DFT results

r2SCAN run on ZrHfBaCaO6 (space group No. 6) (remark: doubtful: the cell and its end members may not have kept one structure) finished: mixing energy relative to CaBaHf2O6 and CaBaZr2O6 in the Amm2 structure = 0.872 meV atom⁻¹